compound & space group & theory & ΔH$_{f}$ [eV per atom] \\
\hline
Al$_{3}$ZnPd$_{4}$ & R$\bar{3}$m & r2SCAN & -0.82 \\
TiSn3O8 & Immm & r2SCAN & -2.21 \\
Mg$_{12}$La & I4/mmm & r2SCAN & -0.07 \\
Sb2O2Se & I4/mmm & r2SCAN+rVV10 & -0.94 \\
ordered In$_{0.5}$Ga$_{0.5}$Bi & P4/nmm & r2SCAN+rVV10 & 0.04 \\
ordered Ga$_{3}$Sn$_{0.125}$Si$_{0.875}$CN$_{3}$ & Cm & r2SCANh & -0.56 \\
ordered AlSb$_{0.5}$P$_{0.5}$ & P$\bar{4}$m2 & r2SCAN & -0.44 \\
ZrTaN3 & Pnma & HSE06 & -1.34 \\